Computed values

gas-phase reaction Cr(Me-amd)3 + H2O → Cr(OH)(Me-amd)2 + HMe-amd, Me-amd: N,N'-dimethylacetamidinato; PBE0-D3(BJ) (remark: not checked against measurements); ΔS(298 K, 1 bar) for the reaction 31 J/(mol K)
the gas-phase ligand exchange NiCl2 + Zn(C2H5)2 → Ni(C2H5)Cl + Zn(C2H5)Cl; ωB97X-D3(BJ); change in entropy from reactants to products at 298 K and 1 bar -8.1 J/(mol K); ΔZPVE from reactants to products 1.1 kJ/mol
gas-phase protolysis MnCp2 + CH3C(O)OH → Mn(CH3C(O)O)Cp + CpH; ωB97X-D3(BJ) (remark: a ground state's spin is unsure); change in entropy from reactants to products at 298 K and 1 bar 12.9 J/(mol K); ΔZPVE from reactants to products -1.8 kJ/mol
abstraction reaction Cu(iPr-amd) + Cl -> Cu(CH3CH(CH3)NC(CH2)NCH(CH3)CH3) + HCl (gas phase), iPr-amd: N,N'-diisopropylacetamidinate; ωB97X-D3(BJ); change in entropy from reactants to products at 298 K and 1 bar 22.1 J/(mol K); ΔZPVE from reactants to products -18.4 kJ/mol
reaction of AlF3 with CH3SH to form Al(CH3S)F2 and HF in the gas phase; ωB97X-D3(BJ); change in entropy from reactants to products at 298 K and 1 bar -3.0 J/(mol K); ΔZPVE from reactants to products 0.1 kJ/mol
the gas-phase oxidative addition Pt(CH3)2(CO) + N2H4 → Pt(CH3)2(NH2)2(CO); ωB97X-D3(BJ); change in entropy from reactants to products at 298 K and 1 bar -175.8 J/(mol K); ΔZPVE from reactants to products 3.8 kJ/mol
the gas-phase insertion Si(CH3)4 + SiHCl → CH3SiHClSi(CH3)2CH3; ωB97X-D3(BJ); change in entropy from reactants to products at 298 K and 1 bar -140.9 J/(mol K); ΔZPVE from reactants to products 10.6 kJ/mol
gas-phase insertion reaction of SiH2 with W(CH3)6 giving W(SiH2CH3)(CH3)5; ωB97X-D3(BJ); change in entropy from reactants to products at 298 K and 1 bar -155.9 J/(mol K); ΔZPVE from reactants to products 17.8 kJ/mol
reaction of ScCl2I with HI to form ScClI2 and HCl in the gas phase; ωB97X-D3(BJ); change in entropy from reactants to products at 298 K and 1 bar -3.8 J/(mol K); ΔZPVE from reactants to products 2.4 kJ/mol
the gas-phase abstraction W(CH3)6 + H → W(CH2)(CH3)5 + H2; ωB97X-D3(BJ) (remark: a species has a lower, rearranged form); change in entropy from reactants to products at 298 K and 1 bar 40.7 J/(mol K); ΔZPVE from reactants to products -11.4 kJ/mol
reaction of Si(OCH3)(OH)3 with H2O to form Si(OH)4 and CH3OH in the gas phase; ωB97X-D3(BJ); change in entropy from reactants to products at 298 K and 1 bar 1.1 J/(mol K); ΔZPVE from reactants to products 3.9 kJ/mol
the gas-phase silylation SiH2I2 + Si2Cl6 → SiHI2SiCl3 + SiHCl3; ωB97X-D3(BJ); change in entropy from reactants to products at 298 K and 1 bar 6.9 J/(mol K); ΔZPVE from reactants to products 1.1 kJ/mol
gas-phase reaction WCl5 + Si(CH3)(OSiH3)3 → W(CH3)Cl4 + SiCl(OSiH3)3, second reactant: a molecular model of a methyl; surface modeled: a low-k organosilicate; ωB97X-D3(BJ); change in entropy from reactants to products at 298 K and 1 bar 24.3 J/(mol K)
the gas-phase insertion Ta(CH3)3Cl2 + GeH2 → Ta(GeH2CH3)(CH3)2Cl2; ωB97X-D3(BJ); change in entropy from reactants to products at 298 K and 1 bar -148.7 J/(mol K); ΔZPVE from reactants to products 15.9 kJ/mol
Ti(CH3)Cl2 + CH3Cl abstraction channel of the gas-phase Ti(CH3)Cl3 + CH3 reaction; ωB97X-D3(BJ); change in entropy from reactants to products at 298 K and 1 bar 28.2 J/(mol K); ΔZPVE from reactants to products 13.9 kJ/mol
reaction of WClF5 with HCl to form WCl2F4 and HF in the gas phase; ωB97X-D3(BJ); change in entropy from reactants to products at 298 K and 1 bar -8.4 J/(mol K); ΔZPVE from reactants to products 3.7 kJ/mol